Simulation summary

| crystal | space group | functional | result |
|---|---|---|---|
| La3NiAl2O9 | P321 | r²SCAN+U | magnetization 0.070 T |
| ScSeS | C2/m | DFT-r2SCAN | C11 59.9 GPa; C12 19.7 GPa; C13 24.7 GPa; C22 107 GPa; C23 21.6 GPa; C33 177 GPa |
| MoCuTeO6 | P-42_1m | r²SCAN+rVV10 shifted to the HSE06 gap | absorption threshold for vertical transitions at α = 1 μm⁻¹ 2.87 eV; calculated onset energy in excess of the band gap Eg 0.04 eV; absorption threshold for vertical transitions at α = 10 μm⁻¹ 2.90 eV; α at 589 nm (direct transitions only) 0.00 per μm; maximum theoretical PV efficiency for a 0.5-micrometer-thick absorber (direct absorption only) 6.1 % |
| EuRbS2 | R-3m | r²SCAN+rVV10 | n(Rb 4p) per atom summed over filled states 6.0; band center ε_4p − EF of occupied Rb states -10.31 eV; n(Eu 5d) per atom summed over filled states 1.8; n(Eu 4f) per atom summed over filled states 6.4; band center ε_4f − EF of occupied Eu states -0.98 eV; n(S 3p) per atom summed over filled states 4.8 |
| Pu2Rh3Al | R-3m | DFT-r2SCAN | absolute local spin moment on Pu including SOC 4.30 Bohr magnetons |
| AuBaP | P6_3/mmc | DFT-HSE06 | calculated E_gap with SO coupling 0.00 eV |
| TiAu8Zn2 | C2/m | DFT-r2SCAN | density of states at the Fermi level 0.39 per eV per atom |
| C4H6CuN6Na2O4 | P2/c | r²SCAN+rVV10 | Cu quadrupolar coupling constant CQ (absolute value) 42.3 MHz; maximum copper nuclear quadrupole resonance (NQR) frequency 21.2 MHz |